| crystal | case | functional | remark | relative energy with respect to the ferroelectric Pca2_1 film [meV per formula unit] |
|---|---|---|---|---|
| HfO2 (T phase, P42/nmc symmetry) | on a (101) polar-phase template at -2% epitaxial strain, each phase in its own minimum-energy orientation | HSE06 on r2SCAN+rVV10 geometries | the same calculation in r2SCAN+rVV10 missed its lab check | 74.7 |
| monoclinic P21/c ZrO2 with 6.25% cation-site Sc doping and 1.56% of O sites vacant for charge compensation | epitaxially strained to the (111) plane of the polar phase at +1% biaxial strain, in its own lowest-energy orientation, single Zr30Sc2O63 SQS | r2SCAN+rVV10 | not checked against measurements | 25.1 |
| tetragonal (P42/nmc) Hf0.5Zr0.5O2 | clamped to the polar phase's (111) plane at 0% biaxial strain, in its own lowest orientation, one quasi-random Hf16Zr16O64 cell | HSE06 on r2SCAN+rVV10 geometries | the same calculation in r2SCAN+rVV10 missed its lab check | 54.7 |
| antipolar orthorhombic (Pbca) ZrO2 doped with 6.25 cat.% Gd, charge-compensated by oxygen vacancies on 1.56% of the O sites | epitaxially strained to the (001) plane of the polar phase at +1% biaxial strain, in its own lowest-energy orientation, single Zr30Gd2O63 SQS | PBEsol | not checked against measurements | -9.2 |
| monoclinic P21/c HfO2 with 3.12% cation-site Ca doping and 1.56% of O sites vacant for charge compensation | epitaxially strained to the (001) plane of the polar phase at 0% biaxial strain, in its own lowest-energy orientation, single Hf31CaO63 SQS | r2SCAN+rVV10 | not checked against measurements | -32.1 |
| antipolar orthorhombic (Pbca) Hf0.5Zr0.5O2 doped with 3.12 cat.% Mg, charge-compensated by oxygen vacancies on 1.56% of the O sites | epitaxially strained to the (001) plane of the polar phase at -3% biaxial strain, in its own lowest-energy orientation, single Zr16Hf15MgO63 SQS | r2SCAN | not checked against measurements | -80.8 |
| polar orthorhombic (Pca21) Hf0.5Zr0.5O2 with Al on 6.25% of the cation sites and compensating vacancies on 1.56% of the O sites | clamped to the polar phase's (001) plane at -2% biaxial strain, in its own lowest orientation, one quasi-random Hf15Zr15Al2O63 cell | r2SCAN+rVV10 | not checked against measurements | -18.9 |
| antipolar orthorhombic (Pbca) ZrO2 with Ti on 6.25% of the cation sites | clamped to the polar phase's (001) plane at +3% biaxial strain, in its own lowest orientation, one quasi-random Zr30Ti2O64 cell | HSE06 on r2SCAN+rVV10 geometries | not checked against measurements | 20.1 |
| Ti-doped polar orthorhombic HfO2 (Pca2₁) with Ti on 6.25% of cation sites | epitaxially strained to the (001) plane of the polar phase at -1% biaxial strain, in its own lowest-energy orientation, single Hf30Ti2O64 SQS | LDA | not checked against measurements | 0.0 |
| HfO2 in the antipolar Pbca structure with a cation-site Si doping level of 6.25% | epitaxially strained to the (111) plane of the polar phase at -2% biaxial strain, in its own lowest-energy orientation, single Hf30Si2O64 SQS | PBEsol | not checked against measurements | 0.1 |
| monoclinic P21/c HfO2 with 3.12% cation-site Ba doping and 1.56% of O sites vacant for charge compensation | epitaxially strained to the (111) plane of the polar phase at +1% biaxial strain, in its own lowest-energy orientation, single Hf31BaO63 SQS | PBEsol | not checked against measurements | 21.0 |
| antipolar orthorhombic (Pbca) ZrO2 doped with 6.25 cat.% Al, charge-compensated by oxygen vacancies on 1.56% of the O sites | epitaxially strained to the (001) plane of the polar phase at 0% biaxial strain, in its own lowest-energy orientation, single Zr30Al2O63 SQS | HSE06 on r2SCAN+rVV10 geometries | not checked against measurements | 17.2 |
| Ce-doped polar orthorhombic Hf0.5Zr0.5O2 (Pca2₁) with Ce on 6.25% of cation sites | epitaxially strained to the (001) plane of the polar phase at +2% biaxial strain, in its own lowest-energy orientation, single Hf15Zr15Ce2O64 SQS | LDA | not checked against measurements | -10.5 |
| polar orthorhombic (Pca21) Hf0.5Zr0.5O2 with Gd on 6.25% of the cation sites and compensating vacancies on 1.56% of the O sites | clamped to the polar phase's (111) plane at +3% biaxial strain, in its own lowest orientation, one quasi-random Hf15Zr15Gd2O63 cell | r2SCAN | not checked against measurements | 0.0 |
| tetragonal (P42/nmc) ZrO2 with Sr on 3.12% of the cation sites and compensating vacancies on 1.56% of the O sites | clamped to the polar phase's (111) plane at +1% biaxial strain, in its own lowest orientation, one quasi-random Zr31SrO63 cell | LDA | the same calculation in r2SCAN+rVV10 missed its lab check | 6.1 |
| antipolar orthorhombic (Pbca) Hf0.5Zr0.5O2 with Ca on 3.12% of the cation sites and compensating vacancies on 1.56% of the O sites | clamped to the polar phase's (111) plane at +2% biaxial strain, in its own lowest orientation, one quasi-random Zr16Hf15CaO63 cell | r2SCAN+rVV10 | not checked against measurements | -3.6 |
| polar orthorhombic (Pca21) HfO2 with Sr on 3.12% of the cation sites and compensating vacancies on 1.56% of the O sites | clamped to the polar phase's (111) plane at +3% biaxial strain, in its own lowest orientation, one quasi-random Hf31SrO63 cell | PBEsol | not checked against measurements | 0.0 |
| polar orthorhombic (Pca21) ZrO2 with Mg on 3.12% of the cation sites and compensating vacancies on 1.56% of the O sites | clamped to the polar phase's (001) plane at -3% biaxial strain, in its own lowest orientation, one quasi-random Zr31MgO63 cell | PBEsol | not checked against measurements | -57.6 |
| monoclinic (P21/c) ZrO2 with Ca on 3.12% of the cation sites and compensating vacancies on 1.56% of the O sites | clamped to the polar phase's (111) plane at +1% biaxial strain, in its own lowest orientation, one quasi-random Zr31CaO63 cell | r2SCAN+rVV10 | not checked against measurements | 24.8 |
| monoclinic P21/c HfO2 doped with 6.25% Ce on the cation sites | epitaxially strained to the (001) plane of the polar phase at -2% biaxial strain, in its own lowest-energy orientation, single Hf30Ce2O64 SQS | r2SCAN+rVV10 | not checked against measurements | -17.7 |
| monoclinic P21/c Hf0.5Zr0.5O2 doped with 6.25% Ti on the cation sites | epitaxially strained to the (001) plane of the polar phase at -3% biaxial strain, in its own lowest-energy orientation, single Hf15Zr15Ti2O64 SQS | LDA | not checked against measurements | -40.1 |
| tetragonal P42/nmc HfO2 with Al substituting 6.25% of the cation sites and charge-compensating vacancies on 1.56% of the O sites | epitaxially strained to the (001) plane of the polar phase at -3% biaxial strain, in its own lowest-energy orientation, single Hf30Al2O63 SQS | HSE06 on r2SCAN+rVV10 geometries | the same calculation in r2SCAN+rVV10 missed its lab check; the tetragonal cell is distorted, and is tetragonal only on average | -14.7 |
| antipolar orthorhombic (Pbca) HfO2 doped with 3.12 cat.% Mg, charge-compensated by oxygen vacancies on 1.56% of the O sites | epitaxially strained to the (001) plane of the polar phase at -1% biaxial strain, in its own lowest-energy orientation, single Hf31MgO63 SQS | LDA | not checked against measurements | -19.9 |
| tetragonal (P42/nmc) ZrO2 | clamped to the polar phase's (001) plane at -3% biaxial strain, in its own lowest orientation | PBEsol | the same calculation in r2SCAN+rVV10 missed its lab check | -11.6 |